DFT results

At the r2SCAN+SOC level, Zn2P2Se6 (zinc phosphorus triselenide) (space group No. 12) shows a valence spin splitting of 0.00 meV, a valence spin splitting coefficient α of 0.00 eV Å, a conduction spin splitting of 0.00 meV and a conduction spin splitting coefficient α of 0.00 eV Å.